Computed values

Crystal; Space group; Case; Theory; Remark; Result
amorphous indium zinc oxide (2:1 In:Zn) with one O replaced by N; -; first shell of the O site before the defect is introduced: Zn at 1.98 Å, In at 2.12, 2.12 and 2.59 Å; HISS; "a learned potential made the glass; not checked against measurements, and a related check on crystals missed; a single hole may be bound too weakly; one site in one model"; effective correlation energy U -0.04 eV
CH4(ads) → CH3(ads) + H(ads) on Si-terminated IrSi(011) (axes b < a < c); -; -; harmonic transition-state theory on rev-vdW-DF2; this method missed its lab check on barriers; "log10 of the forward rate constant in s⁻¹ (200 °C) 0.2; log10 of the forward rate constant in s⁻¹ (300 °C) 1.9; log10 of the forward rate constant in s⁻¹ (400 °C) 3.1; log10 of the backward rate constant in s⁻¹ (300 °C, per site at unit coverages) -0.2; log10 of the reaction probability per collision from the gas (300 °C) -9.4"
amorphous 1:2:1 indium-gallium-zinc oxide; -; "In atom (bonded to 5 O; 3.67 Å from the defect) at an O vacancy (charge +2; the missing O was bonded to 1 Ga and 3 Zn; nearest metals Zn at 2.2 Å, Zn at 2.4 Å, Ga at 2.7 Å, Zn at 2.9 Å and In at 3.5 Å)"; r2SCAN; "not checked against measurements; a learned potential made the glass; without the cell's charged background, about 0.2 eV higher per unit of positive charge; with the core hole its sign may differ"; "initial-state In 1s binding-energy shift (relative to its element's mean in the defect-free film) -0.20 eV; initial-state In 1s binding-energy shift (relative to the same atom without the defect) 0.00 eV"
amorphous Al2O3 with 7.2 OH per nm²; -; "reaction Mo(CO)6 → Mo(CO)5* + CO at a full inhibitor layer of pivalic acid (bound by tBuCOOH + OH* → C5H9O2* + H2O; 3.6 per nm²), 1.11 nm² cell"; ωB97M-V//r2SCAN+rVV10; "not checked against measurements; from a constrained structure, not a true saddle; one patch of a glass that a learned potential made; the slab has a lower form"; "transition-state energy (relative to the separated reactants) 5.36 eV; activation barrier (from the adsorbed state) 5.77 eV"
tantalum metal; Im-3m; vacancy-mediated migration of Al, substitutional on the Ta site, paired with V_Ta; RPBE on r2SCAN geometries; the same calculation in r2SCAN missed its lab check on differences between solutes; "activation energy of diffusion with equilibrium vacancies 3.41 eV; activation energy of diffusion at a fixed vacancy concentration 0.46 eV"
methylated amorphous SiO2 (a model of SiOCH), with 2.8 Si-CH3 and 1.4 OH per nm²; -; "dicarbonyl(cyclopentadienyl)(ethyl)ruthenium adsorbed on a full inhibitor layer of bis(dimethylamino)dimethylsilane (bound by SiMe2(NMe2)2 + H* → SiC4H12N* + C2H7N; 0.7 per nm²), 1.45 nm² cell, gas at 10 Pa"; transition-state theory on optB88-vdW//r2SCAN+rVV10; "not checked against measurements; one patch of a glass that a learned potential made; the slab may have a lower form; with estimated vibrations"; log10 of the equilibrium fractional coverage by the intact molecule, ignoring reactions (250 °C) -6.4
Hf at the Σ5 (310)[001] symmetric tilt grain boundary in fcc Cu; -; one solute atom per 0.81 nm²; r2SCAN; only its sign was checked against measurements; "Rice-Wang change in the work of separation per solute atom (negative if embrittling) (solute at its most stable site on either fracture surface) 1.23 eV; change in the work of separation per area (solute at its most stable site on either fracture surface) 0.24 J/m²"
conversion of the ring species cyclo[C(CH2CH3)(O)CHCHCHCHCH]* to cyclo[C(CH2CH3)(O)CCHCHCHCH]* with release of H* onto Mo(321); -; -; RPBE//rev-vdW-DF2; -; activation barrier from the adsorbed reactant 0.96 eV
CH3I adsorbed on the Si-terminated Mo3Si(110) surface; -; -; r2SCAN+rVV10//rev-vdW-DF2; the same calculation in rev-vdW-DF2 missed its lab check; "adsorption energy (negative if bound) -0.81 eV; formation energy (against CH4(g), HI(g) and H2(g)) -0.08 eV"
scission of surface-bound Al(CH3)Cl into surface-bound AlCl and CH3 on W(110); -; -; harmonic transition-state theory on optB88-vdW//rev-vdW-DF2; "the same calculation in rev-vdW-DF2 missed its lab check on barriers; the barrier may be far too high, as the path may not begin at the reactant's lowest pose"; log10 of the backward rate constant in s⁻¹ (300 °C, per site at unit coverages) 6.2
a-Si3N4 with 4.3 NH2/nm² and 4.3 NH/nm²; -; "reaction N-H* + Ru(EtCp)2 → N-Ru(EtCp)* + EtCpH (Ru(EtCp)2 = bis(ethylcyclopentadienyl)ruthenium) at a full inhibitor layer of dichlorodimethylsilane (bound by SiMe2Cl2 + H* → SiC2H6Cl* + HCl; 2.6 per nm²), cell footprint 1.16 nm², gas pressure set to 10 Pa"; transition-state theory on ωB97M-V//r2SCAN+rVV10; "not checked against measurements; a higher saddle may lie on the way; an unconfirmed saddle; its edge-sharing tetrahedra may be unusually reactive; one patch of a glass that a learned potential made; the slab has a lower form; with estimated vibrations"; "Arrhenius activation energy of the reaction from the adsorbed state (250 °C) 4.43 eV; log10 of the rate constant of the reaction from the adsorbed state in s⁻¹ (250 °C) -29.8; log10 of the reverse rate constant in s⁻¹ (250 °C) 9.8; log10 of the reaction probability per collision (250 °C) -39.9"
N on O's site in amorphous InGaZnO4 (cooled at 270 K/ps); -; at an O site originally bonded to Ga at 1.87 Å, Ga at 1.92 Å, In at 2.18 Å, Zn at 2.22 Å; HSE06; "a learned potential made the glass; not checked against measurements, and a related check on crystals missed; one site in one model; may include the glass's own relaxation"; transition level above valence band (+1/-1) 1.40 eV
GeAsSe; Pnna; H atom occupying a Se lattice site; r2SCAN+rVV10; -; "unpaired electrons (charge +1) 0.0; unpaired electrons (charge 0) 1; unpaired electrons (charge -1) 0.0; local moment on the H atom (charge 0, in its PAW sphere) 0.00 μB"
CdF2 (111); -; reaction Cd* + F* + Hhfac(g) → Cd(hfac)* + HF(g) at a top Cd atom (originally bonded to 7 F), A = 1.50 nm² per surface cell; RPBE//r2SCAN+rVV10; not checked against measurements; reaction energy of the ligand's uptake 0.86 eV
gaseous GeEt; -; name: ethylgermanium; ωB97X-D3(BJ); -; "Hirshfeld charge on the Ge atom 0.14 e; Hirshfeld charge on the ethyl ligand -0.14 e; Hirshfeld spin population on the Ge atom 0.90; Hirshfeld spin population on the ethyl ligand 0.11"
bare Ru(0001); -; "reaction Ru(tmm)(CO)3 → Ru(tmm)(CO)2* + CO* (Ru(tmm)(CO)3 = tricarbonyl(trimethylenemethane)ruthenium) at a full inhibitor layer of iodoethane (bound by EtI → C2H4* + I* + ½ H2; 2.5 per nm²), less one molecule per cell,, 1.57 nm² cell, gas at 10 Pa"; transition-state theory on r2SCAN+rVV10; "not checked against measurements; from a constrained structure, not a true saddle; the inhibitors move aside, over an unknown barrier; the product can fall back, so it assumes a further step that takes 1 s; with estimated vibrations"; "log10 of the net rate per site in s⁻¹, ignoring competing reactions (150 °C) -2.9; log10 of the net rate per site in s⁻¹, ignoring competing reactions (250 °C) -2.3; log10 of the net rate per site in s⁻¹, ignoring competing reactions (350 °C) -2.0"
4H-silicon carbide; -; Ni atom occupying a C lattice site, 4H, C(k) site, q = +2, off-center Ni (vacancy-interstitial-like), no phonon-carrier scattering, n_def = 1×10²⁰ cm⁻³, orientational average; PBEsol (partly with r2SCAN force constants) + T-matrix and Boltzmann transport; "the same calculation in r2SCAN missed its lab check on dopants that give free carriers; the defect's scattering is probably a little low; from a small supercell, whose images affect the defect strongly"; lattice thermal conductivity at 300 K (with only the defect's force-constant change) 151 W/(m K)
hydroxylated m-HfO2(-111) with 2.3 terminal and 2.3 bridging OH groups per nm²; -; "band of the bend of OH bonded to two Hf (mixed with the Hf-O stretch of OH bonded to two Hf; the 2nd highest in wavenumber of 3 such; one mode per cell) at the reacting site before the step O-HfCl3* + H2O → O-HfCl2(OH)* + HCl (earlier: HfCl4 binds at O-H and loses Cl as HCl), A_cell = 1.3 nm²"; PBEsol; "such values missed their lab check in r2SCAN+rVV10; less sure, as it couples to atoms that were held"; harmonic wavenumber 597 cm-1
PbTiO3 crystallized in a perovskite lattice; -; (001) film at +3% biaxial strain, space group Pmc21, pseudocubic axes a ≤ b; r2SCAN+rVV10; "this method missed its lab check; functionals give different space groups; the cell is polar, so this may be a frozen ferroelectric's response; r2SCAN+rVV10 missed a lab check of how strain shifts anatase's soft mode"; "soft-mode frequency along a 59 cm-1; soft-mode frequency along b 59 cm-1; soft-mode frequency along c 77 cm-1; soft-mode share of the ionic permittivity along a 0.80; soft-mode share of the ionic permittivity along b 0.80; soft-mode share of the ionic permittivity along c 0.69"
bare NiSi(010), in the setting Pnma, whose b is the shortest axis; -; "surface Si atom (bonded to 4 Ni and Si, and to B of the adsorbate; 0.1 Å above the adsorbate-free surface's top heavy atom) beside reacted BF3 (split into BF2 (on Si) and F (on Si)), coverage 0.89 per nm²"; r2SCAN+rVV10; "the thin slab distorts; the surface is metastable, as it has a lower form; other products may be lower"; "shortest bond length Si-Ni 2.27 Å; longest bond length Si-Ni 2.45 Å; bond length Si-Si 2.47 Å; bond length Si-B (to the adsorbate) 2.03 Å"
the aqueous equilibrium [YF4(H2O)3]⁻ ⇌ [YF4(OH)(H2O)]²⁻ + H2O + H⁺; -; -; PBE0-D3(BJ)/SMD//B3LYP-D4 with 12 explicit outer waters; "the same calculation in ωB97M-V/SMD missed its lab check; the method's mean absolute error on like measurements is 2.2 log units"; pKa at 25 °C 7.4
amorphous gallium-zinc oxide (1:5 Ga:Zn); -; "Zn atom (neighbours O at 1.91, 1.96 and 1.99 Å; nearest metal Zn at 2.83 Å; 1.89 Å from the defect) at an O vacancy (charge +1; the missing O was bonded to 1 Ga and 2 Zn; nearest metals Ga at 1.7 Å, Zn at 1.9 Å, Zn at 2.3 Å, Zn at 3.3 Å and Zn at 3.6 Å)"; LAK on r2SCAN geometries; "not checked against measurements; a learned potential made the glass; the structure isn't a minimum in HSE06; the isotropic part lacks core polarization; this form is never the stable one in HSE06"; "isotropic ⁶⁷Zn hyperfine coupling 45.0 MHz; principal ⁶⁷Zn hyperfine value (smallest in size) 37.5 MHz; principal ⁶⁷Zn hyperfine value (middle in size) 40.7 MHz; principal ⁶⁷Zn hyperfine value (largest in size) 56.9 MHz"
wurtzite BeO doped with 41.7% Zn on the cation sites; -; zero stress, one Be28Zn20O48 special quasirandom structure (SQS); r2SCAN; not checked against measurements; electromechanical coupling kt² 2.3 %
gas-phase reaction AlMe2(OtBu) → AlMe(OtBu) + Me; -; -; PBE0-D3(BJ); -; "Al-C distance to the leaving ligand in the reactant 1.953 Å; total Wiberg-Mayer bond order to the leaving ligand 0.80; relaxed force constant of the bond that breaks 229 N/m; Bader charge on the leaving ligand in the reactant -0.76 e; electronic dissociation energy to unrelaxed fragments 384 kJ/mol"